r2SCAN predicts that HgCsF₅ [No. 74] has a mean Bader basin volume (Cs) of 35.8 Å³, a mean Bader basin volume (Hg) of 14.2 Å³ and a mean Bader basin volume (F) of 16.8 Å³.